{"formula": "beta-TeO3", "case": "(10-10) slab, 5.7 Å thick layer", "xc": "HSE", "surface energy γ [J m⁻²]": 1.25}
{"formula": "Ag2Al", "sg": "P21/m", "case": "(010) surface, 10.4 Å film", "xc": "PET-OMat-S (machine-learned potential)", "surface energy γ [J m⁻²]": 0.89}
{"formula": "RuFeSi", "sg": "Cmcm", "case": "(100) surface, 3.8 Å film", "xc": "HSE", "remark": "doubtful: it includes the strain energy of another functional's geometry", "surface energy γ [J m⁻²]": 2.25}
{"formula": "AgTlI2", "sg": "I4/mcm, No. 140", "case": "(101) slab, 11.1 Å thick layer", "xc": "r²SCAN", "surface energy γ [J m⁻²]": 0.13}
{"formula": "Ta5Cr", "sg": "C2/m, No. 12", "case": "(100) slab, 9.7 Å thick layer", "xc": "mBEEF", "remark": "doubtful: it includes the strain energy of another functional's geometry", "surface energy γ [J m⁻²]": 2.44}
{"formula": "TaNb6Mo2", "sg": "C2/m, No. 12", "case": "(100) slab, 14.6 Å thick layer", "xc": "r2SCAN+SOC", "remark": "doubtful: it includes the strain energy of another functional's geometry", "surface energy γ [J m⁻²]": 2.94}
{"formula": "Ni2As", "sg": "Fm-3m, No. 225", "case": "(111) slab, 12.5 Å thick layer", "xc": "GGA-PBEsol", "surface energy γ [J m⁻²]": 1.03}
{"formula": "ordered Mg0.25Zn0.75Te", "sg": "P3m1, No. 156", "case": "(11-20) slab, 4.3 Å thick layer", "xc": "r2SCAN+rVV10", "remark": "doubtful: it includes the strain energy of another functional's geometry", "surface energy γ [J m⁻²]": 0.35}